| Compound | Space group | Functional | Remark | Formation energy [eV/atom] |
|---|---|---|---|---|
| monoclinic Zn2Cd2SeS3 | C2 | LDA | doubtful: it includes the strain energy of another functional's geometry | -0.7 |